DFT results

[HSE] α-quartz silica, iridium on the silicon site, charge +2, spin 1/2, about C2 symmetry, nucleus: O with 1 Si at 1.74 Å and 1 Ir at 1.77 Å, 1.77 Å from the atom with the most spin, mean of 2 alike: principal component of A(¹⁷O) with the smallest absolute value = 10.8 MHz, principal component of A(¹⁷O) with the second-largest magnitude = 15.5 MHz, oxygen-17 hyperfine interaction tensor eigenvalue farthest from zero = -57.0 MHz, A_iso^core(¹⁷O) = 17.1 MHz
[HSE] ordered Hf₀.₅Zr₀.₅O₂ (Pc, monoclinic), oxygen vacancy, polar orthorhombic phase, Hf and Zr in alternate (001) planes, charge -1, spin 1/2, on the O site with 2 Hf and 2 Zr at a mean 2.19 Å, about C1 symmetry, nucleus: O with 2 Hf at 2.04 to 2.12 Å and 1 Zr at 2.15 Å, 4.39 Å from the atom with the most spin: principal component of A(¹⁷O) with the smallest absolute value = -5.13 MHz, principal component of A(¹⁷O) with the second-largest magnitude = -5.37 MHz, oxygen-17 hyperfine interaction tensor eigenvalue farthest from zero = -11.4 MHz, A_iso^core(¹⁷O) = 1.37 MHz
[HSE] rutile (titanium dioxide), aluminum-vacancy pair (Al(Ti)–V(O)), charge 0, spin 1/2, about C1 symmetry, nucleus: O with 2 Ti at 1.81 to 2.08 Å and 1 Al at 1.86 Å, 2.08 Å from the atom with the most spin: principal component of A(¹⁷O) with the smallest absolute value = 1.40 MHz, principal component of A(¹⁷O) with the second-largest magnitude = 4.51 MHz, oxygen-17 hyperfine interaction tensor eigenvalue farthest from zero = 5.12 MHz, A_iso^core(¹⁷O) = -0.54 MHz
[HSE] monoclinic ZrO2 (P21/c), Si on Zr's site, charge +1, spin 1/2, about C1 symmetry, nucleus: O with 2 Zr at 2.08 to 2.12 Å and 1 O at 2.38 Å, with the most spin: principal component of A(¹⁷O) with the smallest absolute value = 76.0 MHz, principal component of A(¹⁷O) with the second-largest magnitude = 78.3 MHz, oxygen-17 hyperfine interaction tensor eigenvalue farthest from zero = -288 MHz, A_iso^core(¹⁷O) = 105 MHz
[HSE] alpha-Al2O3 (R-3c), Cr on Al's site, charge 0, spin 3/2, about C3 symmetry, nucleus: O with 3 Al at 1.84 to 1.96 Å and 1 Cr at 1.94 Å, 1.94 Å from the atom with the most spin, mean of 3 alike: principal component of A(¹⁷O) with the smallest absolute value = -0.02 MHz, principal component of A(¹⁷O) with the second-largest magnitude = 1.18 MHz, oxygen-17 hyperfine interaction tensor eigenvalue farthest from zero = 5.15 MHz, A_iso^core(¹⁷O) = 0.51 MHz
[HSE] m-hafnium oxide, silicon-hydrogen pair (Si(Hf)–Hᵢ), charge 0, spin 1/2, about C1 symmetry, nucleus: O with 1 Si at 1.64 Å and 2 Hf at 2.11 to 2.21 Å, 1.64 Å from the atom with the most spin (remark: this charge is never the stable one): principal component of A(¹⁷O) with the smallest absolute value = -35.1 MHz, principal component of A(¹⁷O) with the second-largest magnitude = -36.2 MHz, oxygen-17 hyperfine interaction tensor eigenvalue farthest from zero = -61.3 MHz, A_iso^core(¹⁷O) = 5.80 MHz
[HSE] wurtzite ZnO (P63mc), Ni on Zn's site, charge +1, spin 3/2, about C3v symmetry, nucleus: O with 4 Zn at 1.95 to 1.98 Å, 4.96 Å from the atom with the most spin, mean of 6 alike: principal component of A(¹⁷O) with the smallest absolute value = -0.08 MHz, principal component of A(¹⁷O) with the second-largest magnitude = -0.10 MHz, oxygen-17 hyperfine interaction tensor eigenvalue farthest from zero = -1.14 MHz, A_iso^core(¹⁷O) = 0.23 MHz
[HSE] rutile germanium dioxide, vacancy-vacancy pair (V(Ge)–V(O)), charge -1, spin 1/2, about Cs symmetry, nucleus: O with 3 Ge at 1.87 to 1.92 Å, 2.65 Å from the atom with the most spin, mean of 2 alike: principal component of A(¹⁷O) with the smallest absolute value = -0.14 MHz, principal component of A(¹⁷O) with the second-largest magnitude = -0.40 MHz, oxygen-17 hyperfine interaction tensor eigenvalue farthest from zero = -11.3 MHz, A_iso^core(¹⁷O) = 2.64 MHz
[HSE] rutile tin dioxide, iron on the tin site, charge 0, spin 2, about D2h symmetry, nucleus: O with 3 Sn at 2.05 to 2.07 Å, 3.79 Å from the atom with the most spin, mean of 4 alike: principal component of A(¹⁷O) with the smallest absolute value = -0.35 MHz, principal component of A(¹⁷O) with the second-largest magnitude = -0.67 MHz, oxygen-17 hyperfine interaction tensor eigenvalue farthest from zero = -1.40 MHz, A_iso^core(¹⁷O) = 0.16 MHz
[HSE] monoclinic gallium oxide, oxygen self-interstitial, charge +1, spin 1/2, about C1 symmetry, nucleus: O with 1 O at 1.31 Å and 2 Ga at 2.05 to 2.06 Å, part of the defect, 1.31 Å from the atom with the most spin: principal component of A(¹⁷O) with the smallest absolute value = 31.0 MHz, principal component of A(¹⁷O) with the second-largest magnitude = 35.1 MHz, oxygen-17 hyperfine interaction tensor eigenvalue farthest from zero = -195 MHz, A_iso^core(¹⁷O) = 62.3 MHz
[HSE] InGaZnO4 (P2/m), Mg on Zn's site next to a vacancy of Zn, Ga and Zn ordered in rows, charge -1, spin 1/2, about C1 symmetry, nucleus: O with 1 Ga at 1.89 Å and 1 Zn at 1.99 Å, with the most spin (remark: this charge is never the stable one): principal component of A(¹⁷O) with the smallest absolute value = 78.6 MHz, principal component of A(¹⁷O) with the second-largest magnitude = 79.8 MHz, oxygen-17 hyperfine interaction tensor eigenvalue farthest from zero = -301 MHz, A_iso^core(¹⁷O) = 109 MHz
[HSE] magnesium oxide, vacancy-vacancy pair (V(O)–V(O)), charge +1, spin 1/2, about D2h symmetry, nucleus: O with 6 Mg at 2.05 to 2.12 Å, 2.09 Å from the atom with the most spin, mean of 4 alike: principal component of A(¹⁷O) with the smallest absolute value = -4.50 MHz, principal component of A(¹⁷O) with the second-largest magnitude = -4.53 MHz, oxygen-17 hyperfine interaction tensor eigenvalue farthest from zero = -9.51 MHz, A_iso^core(¹⁷O) = 1.21 MHz